r2SCAN predicts that interstitial O next to a vacancy of Al in AuAl (P21/m) (vacancy on the 2e Al site whose nearest neighbor is Au at 2.59 Å, cell with β = 92°) (remark: only metastable, as the same atoms are lower as a pair) has a relaxation volume (240-site supercell) of 4.9 Å³, a distance from the defect atom to the nearest Al atom of 1.72 Å, a distance from the O defect atom to the center of the vacant site of 1.99 Å and a Bader charge of the O defect atom of -1.61 e.
r2SCAN + transition-state theory with a kT/h prefactor predicts that a Si dangling bond (backed by two Si and one Ge, a model of the Pb1 centre) near the interface of SiO2 on Si0.5Ge0.5(001) with the in-plane lattice parameter of the Si0.5Ge0.5 fixed to that of Si (1.0 Å into the Si0.5Ge0.5 from interface 1, total charge 0, reaction: Si• + HF → Si-F + H) (remark: one path at one site in one model; a route with other bond changes is lower; the released atom ends up bonded, not free; not checked against measurements) has a log10 of the zero-point-corrected forward rate per second (at 125 °C) of -6.7, a log10 of the zero-point-corrected forward rate per second (at 400 °C) of 1.5, a log10 of the zero-point-corrected reverse rate per second (at 125 °C) of -5.2 and a log10 of the zero-point-corrected reverse rate per second (at 400 °C) of 2.4.
DD-PBE0 on HSE06 geometries predicts that the Ga–S complex (GaSi–SO) in α-quartz SiO2 (P3_221, trigonal) (charge +2, spin 1/2, about C1 symmetry, nucleus: O with 2 Si at 1.62 Å, 2.86 Å from the atom with the most spin) has an isotropic ¹⁷O hyperfine coupling a of -14.6 MHz, an axial ¹⁷O hyperfine coupling b (A∥ = a + 2b) of -3.92 MHz, a quadrupole coupling eQVzz/h of ¹⁷O of -5.49 MHz and a net spin on the atom (in its Voronoi cell) of 0.027 electrons.
PBE0-D3(BJ)/SMD//B3LYP-D4 predicts that the aqueous cleavage of the Ge-Si bond of GeH(SiH3)(OH)-SiH3 (a cluster model of SiGe) by OH⁻ with N(CH3)4⁺ (3 further explicit waters, etchant at 1 mol/L, its parts already together, direct path with no adduct) (remark: this method missed its lab check; ωB97M-V's barriers for Ge and SiGe are far above those from measured etch rates) has a Gibbs energy barrier at 25 °C (largest rise from the reactants or any minimum reached first) of 86.5 kJ/mol and a log10 of the Eyring rate per bond in s⁻¹ (25 °C, 1 mol/L of preassociated etchant) of -2.4.
PBEsol on HSE06 geometries gives the La–Sc complex (LaHf–ScHf) in ordered Hf0.5Zr0.5O2 (Pc, monoclinic) (polar orthorhombic phase, Hf and Zr in alternate (001) planes, charge -1, spin 1/2, about C1 symmetry, nucleus: La with 8 O at 2.30 to 2.94 Å, part of the defect, 2.31 Å from the atom with the most spin) (remark: this charge is never the stable one) a net spin on the atom (in its Voronoi cell) of 0.036 electrons.
r2SCAN with HSE06 band edges gives interstitial Pt in zinc-blende ZnS (F-43m) (remark: a lower state may be missing; such peaks were too low in GaN) an emission peak if radiative (electron capture at charge +1) of 2.20 eV.
harmonic transition-state theory on RPBE//rev-vdW-DF2 predicts that *SiF2CH3 → *SiFCH3 + *F over Pt(111) has a log10 of the forward rate constant in s⁻¹ (200 °C) of -5.7, a log10 of the forward rate constant in s⁻¹ (300 °C) of -2.5, a log10 of the forward rate constant in s⁻¹ (400 °C) of -0.2 and a log10 of the backward rate constant in s⁻¹ (300 °C, per site at unit coverages) of 10.6.
PBEsol predicts that an SnS-type monolayer of PbSnSeTe (Sn and Te above, Pb and Se below) (relaxed from a polar start) (remark: not checked against measurements; it has no polar well) has a lattice constant along the armchair axis of 4.402 Å, a lattice constant along the zigzag axis of 4.401 Å, a thickness between its outer atomic planes of 3.01 Å, a polar displacement of the metals along the armchair axis of -0.002 Å and an electrostatic potential step (vacuum above minus below) of -0.403 V.